Crystal	Space group	Case	Functional	Work function [eV]
tetragonal MgZrRh2	P4/mmm	(103) facet	DFT-r2SCAN	3.86
Gd2Ru2O7	Fd-3m	(110) surface	DFT-r2SCAN	4.20
tetragonal MnNb2O3	P4/mmm	(221) facet	DFT-PBEsol	3.97
K5SnO3	C2/m	(010) surface	r²SCAN+rVV10	1.97
ZrNb3C4	R-3m	(01-18) surface	DFT-r2SCAN	3.48
Cu3Se2	Imma	(112) surface	DFT-r2SCAN	5.40
orthorhombic TiNiCu2	Pmmn	(211) facet, spin-unpolarized	DFT-r2SCAN	4.42
monoclinic ThOs2P2	C2/c	(100) facet	DFT-r2SCAN	3.28
orthorhombic Sr3NiCu2	Cmcm	(001) facet, spin-unpolarized	DFT-r2SCAN	2.70
Ba2CaCu2Si2	P-3m1	(0001) surface	r²SCAN+rVV10	2.92
TcFeAl2	Fm-3m	(110) surface	DFT-r2SCAN	4.69
cubic RhPtP	F-43m	(110) facet	DFT-r2SCAN	5.02
SrCa2Be2ZnSi3	Cmcm	(112) surface	DFT (LDA)	3.63
orthorhombic Hf5C4N	Immm	(010) facet	DFT-r2SCAN	3.41
orthorhombic NiPtSi	Pnma	(110) facet, spin-unpolarized	DFT-r2SCAN	5.00
TiMoAl2	I4/mmm	(213) surface	DFT-r2SCAN	4.16